{"compound": "transition state for the gas-phase protolysis reaction ReF6 + CH3OH → Re(CH3O)F5 + HF", "system": "doublet path", "method": "ωB97X-D3(BJ)", "Re-F distance (breaking bond) [Å]": 2.20, "Mayer bond order of the breaking Re–F bond": 0.45, "H-O distance (breaking bond) [Å]": 1.28, "Mayer bond order of the breaking H–O bond": 0.34, "bond-forming Re···O distance [Å]": 1.98, "MBO(Re···O) for the bond being formed": 0.84}